Calculated properties

## glassy ZrF$_4$, reaction Zr* + 4 F* + 2 Zn(C2H5)2(g) → Zr vacancy + ZrF2(C2H5)2(g) + 2 ZnF(C2H5)(g) at a top Zr atom (originally bonded to 6 F), 1.39 nm^2 surface supercell
HSE06-D3(BJ)//r2SCAN+rVV10 results
remark: r2SCAN+rVV10 missed its lab check on which materials etch; one site of one small amorphous model
net reaction energy per atom removed: 5.09 eV